With r2SCAN meta-GGA, we obtain for the neutral v_O defect in Nb₅OPt₃ (space group P6₃/mcm) (supercell of 36 atoms) a density of states N(E) averaged over approximately EF ± 0.4 eV of 0.692 states/eV per atom.